First-principles data

compound; case; method; remark; result
a regular Si-Si bond near the interface of SiO2 on Si(001) (model 2); 1.9 Å into the Si from interface 1, total charge 0, reaction: Si-Si + HF → Si-F + H-Si; r2SCAN + transition-state theory with a kT/h prefactor; "one path at one site in one model; an end point may not be fully relaxed; the reactants have a lower arrangement; not checked against measurements"; "log₁₀ of the forward reaction rate (s⁻¹) including zero-point energy at 125 °C -4.2; log₁₀ of the forward reaction rate (s⁻¹) including zero-point energy at 400 °C 3.0"
near-interface Si dangling bond backed by three Si, HfSiO4 on Si(001); 0.5 Å into the Si from interface 2, the lower (001) face of Si against HfSiO4, total charge 0, reaction: Si-H + H2O → Si-OH + H2; HISS + transition-state theory with a kT/h prefactor; "one path at one site in one model; an end point may not be fully relaxed; not checked against measurements"; "log₁₀ of the forward reaction rate (s⁻¹) including zero-point energy at 125 °C -3.1; log₁₀ of the forward reaction rate (s⁻¹) including zero-point energy at 400 °C 3.7; log10 k_−1 (k_−1 in s⁻¹, reverse step, ZPE-corrected) at 125 °C -10.4; log10 k_−1 (k_−1 in s⁻¹, reverse step, ZPE-corrected) at 400 °C -0.7"
O vacancy close to the interface of a HfO2/SiO2 gate stack on Si0.75Ge0.25(001) biaxially strained to match Si; 1.2 Å into the amorphous SiO2 from interface 1, the upper (001) face of Si0.75Ge0.25 against SiO2, total charge 0, reaction: Si-Si + HF → Si-F + H-Si; HSE06 + transition-state theory with a kT/h prefactor; "one path at one site in one model; may include a change elsewhere in the stack; not checked against measurements"; "log₁₀ of the forward reaction rate (s⁻¹) including zero-point energy at 125 °C 2.1; log₁₀ of the forward reaction rate (s⁻¹) including zero-point energy at 400 °C 6.8; log10 k_−1 (k_−1 in s⁻¹, reverse step, ZPE-corrected) at 125 °C -29.0; log10 k_−1 (k_−1 in s⁻¹, reverse step, ZPE-corrected) at 400 °C -11.7"
a Si dangling bond (backed by three O) near the interface of SiO2 on Si0.75Ge0.25(110) strained to Si; 4.3 Å into the amorphous SiO2 from interface 2, total charge 0, reaction: Si-H + HF → Si-F + H2; HISS + transition-state theory with a kT/h prefactor; "one path at one site in one model; not checked against measurements"; "log₁₀ of the forward reaction rate (s⁻¹) including zero-point energy at 125 °C -8.4; log₁₀ of the forward reaction rate (s⁻¹) including zero-point energy at 400 °C 0.5"
unsaturated bond on a Si atom bonded to three N atoms, close to the interface of Si3N4 on the polar faces of Al0.25Ga0.75N; 1.0 Å into the amorphous Si3N4 from interface 2, the N face, (000-1), of Al0.25Ga0.75N against Si3N4, total charge 0, reaction: Si-H + HCl → Si-Cl + H2; r2SCAN + transition-state theory with a kT/h prefactor; "one path at one site in one model; not checked against measurements"; "log₁₀ of the forward reaction rate (s⁻¹) including zero-point energy at 125 °C 5.7; log₁₀ of the forward reaction rate (s⁻¹) including zero-point energy at 400 °C 8.8; log10 k_−1 (k_−1 in s⁻¹, reverse step, ZPE-corrected) at 125 °C 4.6; log10 k_−1 (k_−1 in s⁻¹, reverse step, ZPE-corrected) at 400 °C 8.2"
N vacancy near the pseudomorphic Al0.25Ga0.75N/GaN(0001) interface; 4.2 Å into the GaN from interface 1, the Ga face, (0001), of GaN against Al0.25Ga0.75N, total charge +2, reaction: H in the N vacancy → the vacancy + H on a nearby anion; r2SCAN + transition-state theory with a kT/h prefactor; "one path at one site in one model; not checked against measurements"; "log₁₀ of the forward reaction rate (s⁻¹) including zero-point energy at 125 °C -16.4; log₁₀ of the forward reaction rate (s⁻¹) including zero-point energy at 400 °C -4.2"
regular Si-N bond near the interface of Si3N4 on Si(001); 1.8 Å into the amorphous Si3N4 from interface 1, total charge 0, reaction: among the atoms of Si-N + H2, a step that breaks H-H and forms Si-H, Si-H and N-H; r2SCAN+rVV10 + transition-state theory with a kT/h prefactor; "one path at one site in one model; a more direct path may be much lower; not checked against measurements"; "log₁₀ of the forward reaction rate (s⁻¹) including zero-point energy at 125 °C -7.8; log₁₀ of the forward reaction rate (s⁻¹) including zero-point energy at 400 °C 0.9; log10 k_−1 (k_−1 in s⁻¹, reverse step, ZPE-corrected) at 125 °C 8.9; log10 k_−1 (k_−1 in s⁻¹, reverse step, ZPE-corrected) at 400 °C 10.8"
C_2O≡Si• center near the SiO2/3C-SiC(001) interface; 0.8 Å into the 3C-SiC from interface 2, total charge 0, reaction: Si• + H2 → Si-H + H; HSE06 + transition-state theory with a kT/h prefactor; "one path at one site in one model; this method missed its lab check"; "log₁₀ of the forward reaction rate (s⁻¹) including zero-point energy at 125 °C -2.3; log₁₀ of the forward reaction rate (s⁻¹) including zero-point energy at 400 °C 4.1"